Simulation summary

We ran hybrid DFT (HSE06) on Ca3As2P (P-62m, No. 189) and found that its theoretical band gap is 0.50 eV.
When MgIn2ZnF6 (Fm-3m, No. 225) is calculated with evGW0@r²SCAN, the theoretical band gap is 5.05 eV.
We ran DFT (r2SCAN) on Cs2SrSn2Se4 (C2/m, No. 12) and found that its theoretical band gap is 1.02 eV.
We ran hybrid DFT (HSE06) on K2Ca2PAs (P4mm, No. 99) and found that its theoretical band gap is 2.34 eV.
We ran HISS on MgY2Au (P4/mmm, No. 123) and found that its density of states N(E) averaged over approximately E_F ± 0.2 eV is 0.531 states/eV per atom and its Fermi velocity averaged over the Fermi surface is 5.437 10⁵ m/s.
We ran PET-OMat-S (machine-learned potential) on NbIrCo (P63/mmc, No. 194) and found that its G_Hill is 112.0 GPa, its Young's modulus E in the Hill approximation is 291.8 GPa, its C11 is 424.5 GPa, its C12 is 207.0 GPa, its C13 is 129.2 GPa and its C33 is 448.9 GPa.
We ran hybrid DFT (HSE06) on ordered Sn2Se0.5S2.5 (Pm, No. 6) and found that its density of states N(E) averaged over approximately E_F ± 0.4 eV is 0.256 states/eV per atom.
We ran DFT (LDA) on Cs2O8IBr (I-4m2) (remark: doubtful) and found that its orientationally averaged effective hole mass (harmonic average) is 2.823 m0.
We ran TM on MnNi2Al (Fm-3m, No. 225) and found that its theoretical band gap is 0.00 eV.
When Cs2RbKF4 (P2/m, No. 10) is calculated with PBEsol+D3(BJ), the average electron effective mass is 0.43 m0.
When Cs3PS3 (R3m) is calculated with hybrid DFT (HSE06), the theoretical band gap is 3.31 eV.
We ran DFT (r2SCAN) on In2Ga3AlNP5 (Cm, No. 8) and found that its highest Gamma-point phonon wavenumber of the calculated cell is 543.8 cm^-1 and its formation energy referenced to the Cm phases of In5AlNP5 and Ga5AlNP5 is -10.84 meV atom⁻¹.
When MgY4Se7 (Cm, No. 8) (under uniaxial strain of +3% in the [010] direction, other dimensions fixed) is calculated with DFT (r2SCAN), the n_∞ (orientational average) is 2.661.
We ran DFT (LDA) on PbGe2Si5 (Cm) (remark: doubtful: it includes the strain energy of another functional's geometry) and found that its formation energy from the elements is 0.15 eV atom⁻¹.
We ran DFT (r2SCAN) on BaSr2CaTe4 (P2/m) and found that its total (electronic + ionic) dielectric constant is 11.9.
When Bi2InSe4Cl (C2/m, No. 12) is calculated with SCAN0, the theoretical band gap is 2.40 eV.
When InPO2S2 (P1, No. 1) (at the lattice parameters of GaPO2S2) is calculated with EV93, the theoretical minimum direct band gap is 3.272 eV.
When Ni2AuSn (I4/mmm) is calculated with DFT (r2SCAN), the a is 5.795 Å, the lattice parameter c is 6.882 Å, the mass density is 12.45 g/cc and the ⟨d_NN⟩ is 2.677 Å.
When SiC (silicon carbide) (P42/mnm, No. 136) (+0.8% biaxial strain parallel to (001)) is calculated with SCAN, the energy difference ΔE with respect to the unstrained lattice is 1.949 meV atom⁻¹ and the mean in-plane stress (negative in compression) is 3.893 GPa.
We ran DFT (r2SCAN) on MgY2Cu (P4/mmm, No. 123) and found that its formation energy from the elements is -0.17 eV atom⁻¹.
We ran B1WC on chalcopyrite silver aluminum selenide and found that its lowest ω_opt(Γ) (< 0 if imaginary) is 28.57 cm^-1.
When Ca2CdO3 (Immm, No. 71) is calculated with DFT (r2SCAN), the atomic volume is 13.6 Å³ per atom.
We ran r²SCAN+D3(BJ) on Sr4SSe3 (R-3m) and found that its lowest ω_opt(Γ) (< 0 if imaginary) is 64.63 cm^-1, its mean electronic dielectric constant ε_∞ is 4.627, its n_∞ (orientational average) is 2.151 and its n_e − n_o is -0.002.
We ran hybrid DFT (HSE06) on Ti2Ge5C7 (R3m, No. 160) (-1.2% biaxial strain parallel to (0001)) and found that its theoretical band gap is 1.32 eV.